{"formula": "two-atom system of uncharged Zr and Sb in free space", "case": "lowest-energy state found, with respect to the isolated atoms", "xc": "scalar-relativistic CCSD(T)", "remark": "not checked against measurements", "two-body interaction energy at 0.4 Å separation [eV]": 5585.0, "two-body interaction energy at 0.45 Å separation [eV]": 3984.4, "two-body interaction energy at 0.5 Å separation [eV]": 2949.5, "two-body interaction energy at 0.6 Å separation [eV]": 1709.2, "two-body interaction energy at 0.7 Å separation [eV]": 1011.2, "two-body interaction energy at 0.8 Å separation [eV]": 603.4}
{"formula": "amorphous TiO2 with 4.1 OH per 100 Å² of surface", "case": "reaction BuSH → SBu* + H* (by S-H scission; BuSH = butanethiol), 1.46 nm² supercell", "xc": "HSE06-D3(BJ)//r2SCAN+rVV10", "remark": "r2SCAN+rVV10 missed its lab check on barriers; one patch of a glass that a learned potential made", "transition-state energy relative to the adsorbed state [eV]": 0.39, "apparent activation energy relative to the separated reactants [eV]": -0.87}
{"formula": "Cl at the asymmetric 31° grain boundary (-5 -3 4)/(-3 2 1) in θ-CuAl2", "case": "minimum-energy arrangement found, solute density 3.63 atoms nm⁻²", "xc": "LAK + Landauer transport", "remark": "the same calculation in r2SCAN missed its lab check on pure metals' clean boundaries; the solute changed the boundary's structure", "RA_doped − RA_clean [fΩ m²]": 0.665, "resistance-area product [fΩ m²]": 1.70, "electron reflection coefficient R (mean), (-5 -3 4) side incidence [%]": 61.8, "electron reflection coefficient R (mean), (-3 2 1) side incidence [%]": 60.6, "ballistic Landauer conductance per unit area [×10¹⁵ S/m²]": 0.3603}
{"formula": "I⁻ production by DEA to gas-phase SiOI with SiO as the neutral fragment", "xc": "ωB97M-V//ωB97X-D3(BJ)", "remark": "not checked against measurements", "thermochemical onset at 0 K [eV]": -2.57}